Computed values

* polar o-phase (Pca21) Hf0.5Zr0.5O2 (111) layer between two grounded Ir (111) contacts, 6 cation planes thick, ordered alloy, fcc Ir strained to fit the film, abrupt single-domain model, polarization counted from cubic fluorite, with 1/2 H added for each outermost cation at its top interface, polarized away from the top interface, at the interface that the polarization points away from: r²SCAN+rVV10 (remark: not checked against measurements) areal density of H(film)–Ir(electrode) contacts 4.4 per nm², minimum distance between H in the film and Ir in the electrode 1.58 Å, mean separation of film H and electrode Ir atoms in contact across the interface 1.59 Å, areal density of O(film)–Ir(electrode) contacts 6.6 per nm², minimum distance between O in the film and Ir in the electrode 2.00 Å, mean separation of film O and electrode Ir atoms in contact across the interface 2.10 Å